Computed values

Within PBEsol, BaSr2Sc2O6 (space group I4/mmm) is found to have a hole mass (harmonic mean over directions) of 1.319 m_e, a shear modulus (Hill average) of 46.75 GPa, a Young's modulus (Hill average) of 122.6 GPa, an elastic constant C11 of 152.0 GPa and an elastic constant C12 of 108.1 GPa. KLi2LuSb2 (space group P-3m1) was studied in LDA, where its hole mass (harmonic mean over directions) equals 0.173 m_e. Y2NbVSe8 (space group I-4) was studied in r2SCAN, where its hole mass (harmonic mean over directions) equals 0.891 m_e. HgZn3SSe3 (space group Cm) was studied in r²SCAN+SOC, where its hole mass (harmonic mean over directions) equals 0.232 m_e. Within r2SCAN, La4Cs4SeS3Te4 (space group R3m) is found to have a hole mass (harmonic mean over directions) of 0.661 m_e and an energy of mixing from LaCsSeTe and LaCsSTe in the R3m structure of 1.127 meV/atom. CsRbLi2SiO4 (space group P-1) was studied in PBEsol (remark: doubtful: two programs disagree under PBEsol), where its hole mass (harmonic mean over directions) equals 3.596 m_e. Within PBEsol, Be2Mg5ZnS8 (space group C2) (remark: doubtful: it relaxed to a cell whose proportions differ from the given one's by over 8%) is found to have a hole mass (harmonic mean over directions) of 0.585 m_e and an energy of mixing from BeZn3S4 and BeMg3S4 in the I-42m structure of 2.227 meV/atom. Within LDA, Li2BaSiSSe3 (space group Cm) is found to have a hole mass (harmonic mean over directions) of 0.679 m_e. An atomically thin sheet of Sn4Ge4Se5Te3 (space group Pm) (thickness of 2 layers) was studied in rev-vdW-DF2 (remark: doubtful: the cells may differ in a second way, such as a distortion that only some of them made, so their differences needn't come from the stated change), where its hole mass (harmonic mean over directions) equals 0.176 m_e. Within PBEsol, Mg2Zn4Se2S3Te (space group Cm) is found to have a hole mass (harmonic mean over directions) of 0.355 m_e and an energy of mixing from Mg2Zn4Se5Te and Mg2Zn4S5Te in the Cm structure of -2.659 meV/atom. Al4Te5S (space group Cm) was studied in r2SCAN, where its hole mass (harmonic mean over directions) equals 0.404 m_e and its energy of mixing from Al2S3 and Al2Te3 in the I41md structure equals -0.932 meV/atom. Within r²SCAN+D3(BJ), a sheet of HfSnPtSe6 (space group R3) (1 layer) is found to have a hole mass (harmonic mean over directions) of 0.354 m_e.